W2SSe2Te (space group P3m1, no. 156), P3m1 ordering, 13% unlike pairs; HSEsol (remark: doubtful: it includes the strain energy of another functional's geometry); energy relative to the P3m1 order with 22% unlike pairs -6.032 meV/atom